formula  case  functional  remark  result
CCHCC adsorbed on the Ru (0001) facet  -  rev-vdW-DF2  this method missed its lab check  reaction energy of formation from gaseous CH4 and gaseous H2 4.79 eV
CH3C(CH2)NCHC adsorbed on the (111) facet of CoSi2 with Si as the terminating layer  -  rev-vdW-DF2  this method missed its lab check  ΔE_form with CH4, NH3 and H2 gases as the energy reference 5.84 eV
self-trapped holes (peroxide, charge state +2) in amorphous In-Zn-O (In:Zn = 5:1)  on atoms within a few Å of an O site at the top of the valence band, originally bonded to Zn at 1.97 Å, Zn at 1.99 Å, In at 2.11 Å, In at 2.28 Å, Fermi level at the conduction band minimum, against the perfect film  HISS  a learned potential made the glass; not checked against measurements, and a related check on crystals missed; one site in one model  E_f (q = +2) 2.65 eV
single N2 molecule in an interstitial position in amorphous 1:1 Ga-Zn oxide  vs. gas-phase N2, Fermi level set to the CB edge, site by a void, relaxed structure for q = 0: N2 molecule, zero metal coordination on each N  HISS  a learned potential made the glass; not checked against measurements; without dispersion; one site in one model  E_f (q = 0) 0.90 eV
low-density amorphous InGaZnO4 (4.75 g/cm³) containing one interstitial O2 molecule  relative to O2 gas with E_F at the conduction band minimum, for a void-adjacent site whose q = 0 configuration is triplet O2 with neither O metal-bound  r²SCAN  a learned potential made the glass; not checked against measurements, and a related check on crystals missed; without dispersion; one site in one model; in a larger cell the conduction band may take its electrons; includes a lasting rearrangement of the glass  E_f (q = -2) -0.17 eV
CHC(O)O adsorbed on the Cu (111) facet  -  r2SCAN+rVV10//rev-vdW-DF2  the same calculation in rev-vdW-DF2 missed its lab check  ΔE_form with CH4, H2O and H2 gases as the energy reference 4.29 eV
Cl on O's site in amorphous In-Ga-Zn oxide (In:Ga:Zn = 1:3:6)  at an O site originally bonded to Ga at 1.82 Å, Ga at 1.83 Å, Zn at 1.98 Å, Fermi level at the conduction band minimum, against ½Cl2 and ½O2  r²SCAN  a learned potential made the glass; not checked against measurements; one site in one model; the ion has left its site, so it's more like an interstitial near a neutral vacancy  E_f (q = -1) 2.92 eV
atomic C adsorbed on Mo/Si-terminated tetragonal MoSi2(110)  -  optB88-vdW//rev-vdW-DF2  the same calculation in rev-vdW-DF2 missed its lab check  reaction energy of formation from gaseous CH4 and gaseous H2 1.38 eV
CH adsorbed on Rh(111) precovered with 2.0 CN per nm²  1.01 nm² cell  r2SCAN+rVV10//rev-vdW-DF2  the same calculation in rev-vdW-DF2 missed its lab check on clean surfaces; the slab's lower magnetic state isn't used  reaction energy of formation from gaseous CH4 and gaseous H2 0.64 eV; weakening of adsorption relative to the clean surface (positive if weaker) 0.04 eV
N_O defect in a-In-Ga-Zn-O with a cation ratio of In:Ga:Zn = 2:3:1  n-type limit (E_F at the CBM), chemical potentials set by ½N2 and ½O2, original first shell of the O site: Ga at 1.87 Å, In at 2.12 and 2.14 Å  r²SCAN  a learned potential made the glass; not checked against measurements, and a related check on crystals missed; a single hole may be bound too weakly; one site in one model  E_f (q = 0) 4.59 eV
MoN(CO)2* on the Mo/N-terminated β-Mo2N(001) surface  -  RPBE//rev-vdW-DF2  the same calculation in rev-vdW-DF2 missed its lab check; some starts fell apart, so it may be short-lived  reaction energy of formation from solid molybdenum and the gases CH4, H2O, NH3 and H2 4.17 eV
interstitial H atom in the vicinity of the a-SiO2/a-InGaZnO4 interface  amorphous SiO2 layer, 5.7 Å away from interface 1, bonded to 1 oxygen when the charge is +1 and to 1 silicon when it is -1, Fermi level at the top of the valence band of amorphous InGaZnO4, with respect to H2 molecules  r²SCAN  one site in one model; includes a wider rearrangement of the stack; its depth differs with its charge; not checked against measurements  E_f (q = -1) 3.61 eV